First-principles data

DFT-r2SCAN predicts that CZTS (001) in I-42m, tetragonal (terminated by a half-occupied layer of Cu over 2 S) has a tensile surface stress averaged over directions of -0.1 N/m.

DFT-r2SCAN predicts that the (100) surface plane of okayamalite (Ca2SiB2O7) (terminated by O over Ca) has an outer atoms move out from slab middle (O) of -0.04 Å.

DFT-r2SCAN gives Al on Sn's site next to Sb on Sn's site in rutile SnO2 in P42/mnm a transition level above valence band (+1/0) of -0.12 eV.

DFT-r2SCAN gives the (10-11) surface plane of Hf-Mn compound HfMn2 in P6_3/mmc, hexagonal (terminated by a half-occupied layer of Mn over 2 Mn) a tensile surface stress averaged over directions of 0.3 N/m.